Simulation summary

crystal  space group  system  functional  remark  result
V3S2Te4  No. 156  -  rev-vdW-DF2  -  density of states within about 0.2 eV of the Fermi energy 0.876 states/eV per atom; spin polarisation near the Fermi level -9.66 %; largest single-site spin moment (m_max) 0.704 μB
Pd4Mg3Al  P4/mmm  P4/mmm order with 33% unlike pairs  mBEEF  -  cell volume per atom 15.1 Å^3/atom
L12 Cu3Al  No. 221  -  r2SCAN meta-GGA  -  K_0 147 GPa
RbMgCuTe2  No. 119  -  r2SCAN meta-GGA  -  formation energy -0.88 eV atom⁻¹
TaW2Cu  No. 225  -  EAM (force field)  -  arithmetic mean of the Voigt and Reuss shear moduli 100.8 GPa; Young's modulus (Voigt–Reuss–Hill average) 263.6 GPa; single-crystal elastic constant C11 335.2 GPa; single-crystal elastic constant C12 173.9 GPa; single-crystal elastic constant C44 117.1 GPa; Voigt-Reuss-Hill Poisson ratio ν_VRH 0.307
Hf4Fe3Rh  Pmmm  -  SevenNet-l3i5 (machine-learned potential)  -  cell volume per atom 16.0 Å^3/atom
Sc3IrO6  No. 148  under biaxial strain of +1% in the (0001) plane  r2SCAN meta-GGA  -  strain perpendicular to the (0001) plane -1.293 %
Ag2InBiI6  No. 146  in the unit cell of K2InBiI6  DFT (PBEsol)  -  mean nearest-neighbor separation 2.897 Å; ⟨d_NN⟩ (Ag site, 6-fold coordination) 3.618 Å
K2Na2PoSe  P4/nmm  -  DFT-LDA  -  elastic-constant Debye temperature T_D 186.0 K
sulfurous oxychloride  No. 14  at 2 gigapascals  HSE06+D3  -  d_max from O to its first coordination shell 1.431 Å; relative volume change -18.64 %
Sc4MnPd2Zn  R-3m  -  r2SCAN+rVV10  -  formation energy -0.46 eV atom⁻¹
Mg6Pd8ZnCd  No. 65  -  optPBE-vdW  -  theoretical band gap E_g 0.00 eV
La4GeAsSe2  No. 74  Imma atomic arrangement with 62% mixed pairs  DFT (PBEsol)  -  formation energy -1.65 eV atom⁻¹
TaIr5  No. 12  -  r2SCAN meta-GGA  -  K_0 350 GPa
Rb2Al2Se3S  No. 1  at 3 gigapascals  r2SCAN meta-GGA  -  cell volume per atom 27.2 Å^3/atom
Nb4Fe2NiPtSn4  No. 82  -  HSE06 hybrid DFT  -  theoretical minimum direct band gap 1.430 eV; arithmetic mean of the Voigt and Reuss shear moduli 78.26 GPa; Young's modulus (Voigt–Reuss–Hill average) 204.3 GPa; single-crystal elastic constant C11 299.9 GPa; single-crystal elastic constant C12 112.9 GPa; single-crystal elastic constant C13 110.8 GPa
ZrTiSe2Te2  No. 164  -  rev-vdW-DF2  -  density of states within about 0.2 eV of the Fermi energy 0.490 states/eV per atom
MoFe3  No. 221  -  r2SCAN meta-GGA  doubtful  K_0 214 GPa
HfTeHI  No. 160  +6.75% shear, axes [1-100] and [0001]  DD-PBE0  -  theoretical minimum direct band gap 2.574 eV
BaPdS3  No. 194  -  DFT (PBEsol)  -  formation energy -1.00 eV atom⁻¹
Co3Cu2AgIn2  No. 160  -  PET-OMat-S (machine-learned potential)  -  cell volume per atom 14.3 Å^3/atom
Mg4Hg2SeTe5  Cm  -  r2SCAN meta-GGA  -  mass per unit volume 5.088 g/cm^3; mean nearest-neighbor separation 2.739 Å; lattice parameter a 16.77 Å; b-axis length 4.547 Å; c-axis lattice parameter 10.79 Å; lattice parameter β (conventional cell) 105.5 degrees
Sr2LiAgP2  No. 25  -  HISS+SOC  -  theoretical minimum direct band gap 0.753 eV; hole effective mass m_h* harmonically averaged over directions 0.414 mₑ
Mg3HfAu4  No. 123  -  HSE06 hybrid DFT  -  density of states within about 0.2 eV of the Fermi energy 0.376 states/eV per atom; arithmetic mean of the Voigt and Reuss shear moduli 32.25 GPa; Young's modulus (Voigt–Reuss–Hill average) 86.53 GPa; single-crystal elastic constant C11 101.7 GPa; single-crystal elastic constant C12 82.69 GPa; single-crystal elastic constant C13 82.50 GPa